DFT results

Within HSE06, a substitutional S impurity adjacent to a substitutional Bi impurity (SGe–BiGe) in diamond-cubic germanium (energetically preferred configuration in each charge state) is found to have a change in formation energy at a hydrostatic volume change of -1.5% (charge -1, Fermi level at the valence band top) of 99 meV, a change in formation energy at a hydrostatic volume change of +1.5% (charge -1, Fermi level at the valence band top) of -104 meV, a change in formation energy at -2% biaxial strain in the (001) plane in the most favourable orientation (charge -1, Fermi level at the valence band top) of -164 meV, a change in formation energy at +2% biaxial strain in the (001) plane in the most favourable orientation (charge -1, Fermi level at the valence band top) of -498 meV and a change in formation energy at -1% strain under uniaxial stress along [110] in the most favourable orientation (charge -1, Fermi level at the valence band top) of -99 meV.
Zn on Ga's site next to interstitial H in wurtzite GaN (P63mc) (in its lowest form at each charge) was studied in HSE06 (remark: not checked against measurements), where its change in formation energy at a hydrostatic volume change of -1.5% (charge 0) equals 132 meV, its change in formation energy at a hydrostatic volume change of +1.5% (charge 0) equals -130 meV, its change in formation energy at -2% biaxial strain in the (001) plane (charge 0) equals 186 meV, its change in formation energy at +2% biaxial strain in the (001) plane (charge 0) equals -179 meV, its change in formation energy at -1% strain under uniaxial stress along [100] (charge 0) equals 30 meV and its change in formation energy at +1% strain under uniaxial stress along [100] (charge 0) equals -32 meV.
Al on Ge's site next to Y on Ge's site in α-quartz GeO2 (P3121) (in its lowest form at each charge) was studied in HSE06 (remark: the pair may not be bound; not checked against measurements), where its change in formation energy at a hydrostatic volume change of -1.5% (charge -2, Fermi level at the valence band top) equals 81 meV, its change in formation energy at a hydrostatic volume change of +1.5% (charge -2, Fermi level at the valence band top) equals -91 meV, its change in formation energy at -2% biaxial strain in the (001) plane (charge -2, Fermi level at the valence band top) equals 124 meV, its change in formation energy at +2% biaxial strain in the (001) plane (charge -2, Fermi level at the valence band top) equals -237 meV, its change in formation energy at -1% strain under uniaxial stress along [100] in the most favourable orientation (charge -2, Fermi level at the valence band top) equals 5 meV and its change in formation energy at +1% strain under uniaxial stress along [100] in the most favourable orientation (charge -2, Fermi level at the valence band top) equals -65 meV.
Al-site Zn adjacent to O-site C (ZnAl–CO) in alpha-alumina (No. 167) (energetically preferred configuration in each charge state) was studied in HSE06 (remark: the supercell may bias an open shell's anisotropy; not checked against measurements), where its change in formation energy at a hydrostatic volume change of -1.5% (charge +2, Fermi level at the valence band top) equals 266 meV, its change in formation energy at a hydrostatic volume change of +1.5% (charge +2, Fermi level at the valence band top) equals -269 meV, its change in formation energy at -2% biaxial strain in the (001) plane (charge +2, Fermi level at the valence band top) equals 738 meV, its change in formation energy at +2% biaxial strain in the (001) plane (charge +2, Fermi level at the valence band top) equals -370 meV, its change in formation energy at -1% strain under uniaxial stress along [100] in the most favourable orientation (charge +2, Fermi level at the valence band top) equals 46 meV and its change in formation energy at +1% strain under uniaxial stress along [100] in the most favourable orientation (charge +2, Fermi level at the valence band top) equals -148 meV.
Interstitial Cr adjacent to a substitutional Au impurity (Cr_i–Au_Si) in diamond cubic silicon (No. 227) (energetically preferred configuration in each charge state) was studied in HSE06, where its change in formation energy at a hydrostatic volume change of -1.5% (charge 0) equals 94 meV, its change in formation energy at a hydrostatic volume change of +1.5% (charge 0) equals -93 meV, its change in formation energy at -2% biaxial strain in the (001) plane in the most favourable orientation (charge 0) equals 122 meV, its change in formation energy at +2% biaxial strain in the (001) plane in the most favourable orientation (charge 0) equals -177 meV, its change in formation energy at -1% strain under uniaxial stress along [110] in the most favourable orientation (charge 0) equals -1 meV and its change in formation energy at +1% strain under uniaxial stress along [110] in the most favourable orientation (charge 0) equals -75 meV.
Within HSE06, B on C's site next to Ga on Si's site in 4H-SiC (P63mc) (in its lowest form at each charge) (remark: the pair may not be bound; not checked against measurements) is found to have a change in formation energy at a hydrostatic volume change of -1.5% (charge -2, Fermi level at the valence band top) of 214 meV, a change in formation energy at a hydrostatic volume change of +1.5% (charge -2, Fermi level at the valence band top) of -212 meV, a change in formation energy at -2% biaxial strain in the (001) plane (charge -2, Fermi level at the valence band top) of 350 meV, a change in formation energy at +2% biaxial strain in the (001) plane (charge -2, Fermi level at the valence band top) of -695 meV, a change in formation energy at -1% strain under uniaxial stress along [100] in the most favourable orientation (charge -2, Fermi level at the valence band top) of -38 meV and a change in formation energy at +1% strain under uniaxial stress along [100] in the most favourable orientation (charge -2, Fermi level at the valence band top) of -180 meV.
Ga on Zr's site next to Ta on Zr's site in monoclinic ZrO2 (P21/c) (in its lowest form at each charge) was studied in HSE06 (remark: the supercell may bias an open shell's anisotropy; not checked against measurements), where its change in formation energy at a hydrostatic volume change of -1.5% (charge -1, Fermi level at the valence band top) equals -76 meV, its change in formation energy at a hydrostatic volume change of +1.5% (charge -1, Fermi level at the valence band top) equals 95 meV, its change in formation energy at -2% biaxial strain in the (001) plane (charge -1, Fermi level at the valence band top) equals -313 meV, its change in formation energy at +2% biaxial strain in the (001) plane (charge -1, Fermi level at the valence band top) equals 273 meV, its change in formation energy at -1% strain under uniaxial stress along [100] (charge -1, Fermi level at the valence band top) equals 8 meV and its change in formation energy at +1% strain under uniaxial stress along [100] (charge -1, Fermi level at the valence band top) equals -2 meV.